HfTi2Si3 (space group Cmmm) by revPBE → mean density of states in a window of roughly ±0.2 eV centred on E_F 0.523 states/eV per atom